Simulation summary

formula; space group; system; theory; surface energy [J/m2]
MgRh₂; P6₃/mmc, No. 194; (101̄0) slab, thickness t = 13.2 Å; PET-OMAD-S (machine-learned potential); 1.6
Fe₄Pt₂Pd₃; C2/m, No. 12; (100) slab, thickness t = 8.0 Å; PBEsol; 2.3